Mn3Co in P4/mmm, (111) surface
functional: r²SCAN
E_surf: 1.94 J/m^2

Be3O4Sr in P-62c, point defect V_Be⁰, μ_Be at the Be-rich limit
functional: r²SCAN
E_form: 8.41 eV